Simulation summary

* SeS2 (C2): r2SCAN+rVV10 Pugh ratio (K/G) 1.98, longitudinal sound velocity 3.09 km s⁻¹, shear-wave speed cs 1.70 km s⁻¹, average sound velocity 1.89 km s⁻¹, Debye characteristic temperature 192 K, minimum phonon thermal conductivity 0.42 W/(m K)
* Ba2ZnBi6 (C2/m): r2SCAN+rVV10 electronic density of states N(EF) with SO coupling 0.46 per eV per atom
* Ba2BiUS6 (C2/m): r2SCAN+rVV10 EFG tensor eigenvalue Vzz for Ba -6.28 ×10²¹ V/m², asymmetry parameter of the electric field gradient at Ba 0.65, Ba quadrupolar coupling constant CQ (absolute value) 35.8 MHz, Ba NQR frequency ν_NQR (highest line) 19.1 MHz, EFG tensor eigenvalue Vzz for Bi -2.25 ×10²¹ V/m², asymmetry parameter of the electric field gradient at Bi 0.59
* Cs3V2Br9 (P6_3/mmc): HSE06 calculated E_gap 2.2 eV